Computed values

Q: What does WC give for CoNi<sub>2</sub>Ga (space group #123) (-2% uniaxial strain parallel to [001])?
A: The net spin moment is 0.48 μB per atom.

Q: What does LDA give for SrAl<sub>2</sub>SnO<sub>6</sub> (space group #148)?
A: The effective mass of electrons is 0.42 mₑ.

Q: What does PET-OMat-S (machine-learned potential) give for Cs2Li2Cd2TeSe3 (space group C2)?
A: The formation energy from the elements is -1.03 eV atom⁻¹.

Task: estimate the HISS result for Nb<sub>2</sub>CuAl<sub>3</sub> (space group #166).
Answer: volume 14.9 Å³ per atom